DFT results

r2SCAN+rVV10 gives the rubidium americium bromide Rb2AmBr6 in C2/m, #12 a mean Bader charge (Rb) of 0.88 e, a mean Bader charge (Am) of 1.93 e and a mean Bader charge (Br) of -0.61 e. r2SCAN+rVV10 gives the barium copper bismuth antimonide BaCuBiSb in P4/nmm, #129 a mean Bader charge (Ba) of 1.25 e, a mean Bader charge (Cu) of -0.06 e, a mean Bader charge (Bi) of -0.47 e and a mean Bader charge (Sb) of -0.72 e. r2SCAN gives intermetallic IrCuAl2 in Cmme, #67 a mean Bader charge (Ir) of -3.47 e, a mean Bader charge (Cu) of -0.64 e and a mean Bader charge (Al) of 2.05 e. r2SCAN predicts that intermetallic Ca3Au2Sn4 in C2/m, #12 has a mean Bader charge (Ca) of 1.39 e, a mean Bader charge (Au) of -1.27 e and a mean Bader charge (Sn) of -0.40 e. r2SCAN predicts that intermetallic La2FeAl3 in P63/mmc, #194 has a mean Bader charge (La) of 1.09 e, a mean Bader charge (Fe) of -0.85 e and a mean Bader charge (Al) of -0.44 e. r2SCAN+rVV10 gives C15H11BrN2O in P-1, #2 a mean Bader charge (C) of 0.19 e, a mean Bader charge (H) of 0.11 e, a mean Bader charge (O) of -1.25 e, a mean Bader charge (N) of -1.32 e and a mean Bader charge (Br) of -0.08 e. r2SCAN predicts that GdFe5P3 in Pnma has a mean Bader charge (Gd) of 1.53 e, a mean Bader charge (Fe) of 0.42 e and a mean Bader charge (P) of -1.22 e. r2SCAN predicts that Zn2InCr3S8 in R-3m has a mean Bader charge (Zn) of 0.99 e, a mean Bader charge (In) of 1.46 e, a mean Bader charge (Cr) of 1.44 e and a mean Bader charge (S) of -0.97 e. r2SCAN predicts that the praseodymium aluminum oxide PrAlO3 in R-3c, #167 has a mean Bader charge (Pr) of 2.21 e, a mean Bader charge (Al) of 2.59 e and a mean Bader charge (O) of -1.60 e. r2SCAN gives the tantalum cobalt boride TaCo2B2 in I4/mmm, #139 a mean Bader charge (Ta) of 1.72 e, a mean Bader charge (Co) of -0.20 e and a mean Bader charge (B) of -0.66 e. r2SCAN gives the holmium iridium boride HoIr3B2 in P6/mmm, #191 a mean Bader charge (Ho) of 1.73 e, a mean Bader charge (Ir) of -0.61 e and a mean Bader charge (B) of 0.05 e. r2SCAN+rVV10 predicts that the francium calcium chloride Fr4Ca3Cl10 in I4/mmm, #139 has a mean Bader charge (Fr) of 0.88 e, a mean Bader charge (Ca) of 1.59 e and a mean Bader charge (Cl) of -0.83 e. r2SCAN gives orthorhombic CoSe2 a mean Bader charge (Co) of 0.56 e and a mean Bader charge (Se) of -0.28 e. r2SCAN gives intermetallic La3NiPd3 in Imm2, #44 a mean Bader charge (La) of 1.41 e, a mean Bader charge (Ni) of -0.64 e and a mean Bader charge (Pd) of -1.19 e. r2SCAN predicts that Cs3Rb2UO6 in C2/m has a mean Bader charge (Cs) of 0.82 e, a mean Bader charge (Rb) of 0.84 e, a mean Bader charge (U) of 2.91 e and a mean Bader charge (O) of -1.18 e. r2SCAN gives intermetallic NdIrIn2 in Cmcm, #63 a mean Bader charge (Nd) of 1.51 e, a mean Bader charge (Ir) of -1.64 e and a mean Bader charge (In) of 0.07 e. r2SCAN predicts that intermetallic ZrNiSn in P63mc, #186 has a mean Bader charge (Zr) of 1.50 e, a mean Bader charge (Ni) of -0.90 e and a mean Bader charge (Sn) of -0.61 e. r2SCAN gives intermetallic FeZn in Pmma, #51 a mean Bader charge (Fe) of 0.08 e and a mean Bader charge (Zn) of -0.08 e. r2SCAN+U predicts that KCr(SO4)2 in P-3, #147 has a mean Bader charge (K) of 0.91 e, a mean Bader charge (Cr) of 2.01 e, a mean Bader charge (S) of 4.10 e and a mean Bader charge (O) of -1.39 e. r2SCAN+U+rVV10 predicts that K4MnRu4(CO3)8·8H2O in P-1, #2 has a mean Bader charge (K) of 0.89 e, a mean Bader charge (Mn) of 1.61 e, a mean Bader charge (Ru) of 1.40 e, a mean Bader charge (H) of 0.62 e, a mean Bader charge (C) of 2.34 e and a mean Bader charge (O) of -1.23 e. r2SCAN predicts that the barium magnesium germanide BaMg3Ge2 in C2/m, #12 has a mean Bader charge (Ba) of 1.20 e, a mean Bader charge (Mg) of 1.41 e and a mean Bader charge (Ge) of -2.72 e. r2SCAN predicts that the thallium vanadium oxide Tl3V5O14 in P31m, #157 has a mean Bader charge (Tl) of 0.87 e, a mean Bader charge (V) of 2.29 e and a mean Bader charge (O) of -1.00 e. r2SCAN+U predicts that Cu2MnTi3(PO4)6 in P1, #1 has a mean Bader charge (Cu) of 1.11 e, a mean Bader charge (Mn) of 1.99 e, a mean Bader charge (Ti) of 2.50 e, a mean Bader charge (P) of 3.91 e and a mean Bader charge (O) of -1.46 e. r2SCAN gives intermetallic Rh5Ga3 in Cmmm, #65 a mean Bader charge (Rh) of -0.40 e and a mean Bader charge (Ga) of 0.66 e. r2SCAN gives the sodium rhodium oxide Na3RhO4 in P2/c, #13 a mean Bader charge (Na) of 0.86 e, a mean Bader charge (Rh) of 1.74 e and a mean Bader charge (O) of -1.08 e. r2SCAN predicts that intermetallic PdPt9Zn2 in P4/mmm, #123 has a mean Bader charge (Pd) of 0.19 e, a mean Bader charge (Pt) of -0.20 e and a mean Bader charge (Zn) of 0.82 e. r2SCAN gives intermetallic ScTiAl2 in P4/mmm, #123 a mean Bader charge (Sc) of 1.19 e, a mean Bader charge (Ti) of 0.81 e and a mean Bader charge (Al) of -1.00 e. r2SCAN+rVV10 predicts that the potassium rhenium iodide K2ReI6 in P21/c, #14 has a mean Bader charge (K) of 0.84 e, a mean Bader charge (Re) of 1.03 e and a mean Bader charge (I) of -0.45 e. r2SCAN gives the zirconium iridium boride ZrIr3B4 in P63/m, #176 a mean Bader charge (Zr) of 1.89 e, a mean Bader charge (Ir) of -0.67 e and a mean Bader charge (B) of 0.03 e. r2SCAN gives the hafnium gallium nitride Hf2GaN in R3m, #160 a mean Bader charge (Hf) of 1.50 e, a mean Bader charge (Ga) of -1.03 e and a mean Bader charge (N) of -1.97 e. r2SCAN predicts that intermetallic LaZr2Zn in P4mm, #99 has a mean Bader charge (La) of 0.64 e, a mean Bader charge (Zr) of 0.31 e and a mean Bader charge (Zn) of -1.06 e. r2SCAN+rVV10 predicts that C7H10CuN2O6 in P-1, #2 has a mean Bader charge (N) of -1.13 e, a mean Bader charge (H) of 0.33 e, a mean Bader charge (Cu) of 1.16 e, a mean Bader charge (C) of 0.73 e and a mean Bader charge (O) of -1.21 e.